Within PBEsol, Ti6CN3 [P21/m] is found to have a bulk modulus B_0 of 221 GPa.
Within M06-SX, a neutral V_In center (site 6 of 6) in In6N5As [P3m1] (36-atom supercell) (remark: doubtful: the moment doesn't fit the electron count, so bands are partly filled on this k-mesh) is found to have a calculated E_LUMO − E_HOMO of 0.000 eV, a net spin magnetisation per cell of 1.498 Bohr magnetons and a maximum local spin moment of 0.529 Bohr magnetons.